Compound & Space group & Method & Remark & Calculated VBM–CBM gap [eV] \\
\hline
CdSSe2 & C2/m & hybrid DFT (HSE06) & doubtful & 0.3 \\